Calculated properties

r²SCAN predicts that S substituting for Si at the Σ9 (221)[1-10] symmetric tilt grain boundary in fluorite CoSi2 (0.79 solute atoms per nm²) has a minimum S-Co distance of 2.13 Å, a minimum S-Si distance of 2.23 Å, a Bader charge on the sulfur solute of -0.91 e and a segregation-induced normal expansion of the grain boundary, relative to the undecorated boundary of 0.00 Å.